ZnSi₂P₃ [No. 44] / DFT-r2SCAN / field gradient Vzz (Zn): -1.44 ×10²¹ V/m² / field gradient's asymmetry (Zn): 0.30 / quadrupole coupling size (Zn): 4.26 MHz / highest NQR line (Zn): 1.26 MHz / field gradient Vzz (Si): 1.57 ×10²¹ V/m² / field gradient's asymmetry (Si): 0.87